First-principles data

At the revTPSS level, B2 MgAg (Pm-3m) shows an enthalpy of formation of -0.21 eV per atom. Experimentally, it has a formation enthalpy of -37.6 kJ/mol (B2). According to r²SCAN+rVV10, zinc bromide (ZnBr₂) (I4₁/acd) has an enthalpy of formation of -1.01 eV per atom. As measured, ZnBr2 (I41/acd) has a formation enthalpy of -76 kcal/mol. At the DFT (LDA) level, infinite-layer LaNiO₂ shows an enthalpy of formation of -2.47 eV per atom. According to hybrid DFT (HSE06), YbVO4 (I41/amd) has an enthalpy of formation of -2.98 eV per atom. According to revPBE, Ag7PbP3S12 (P21/c) (remark: it relaxed far from the starting structure) has an enthalpy of formation of -0.20 eV per atom. According to rVV10, tetragonal Mn2Sb (P4/nmm) has an enthalpy of formation of 0.12 eV per atom. Experiment gives it a formation enthalpy of -7.8 kcal/mol, or -0.113 eV/atom (298 K). According to MS2, RbTbSe₂ (R3̄m) has an enthalpy of formation of -1.83 eV per atom. According to DFT (r2SCAN), GdAs (Fm-3m) has an enthalpy of formation of -1.75 eV per atom. As measured, it has a formation enthalpy of -74.4 kcal/mol (NaCl structure).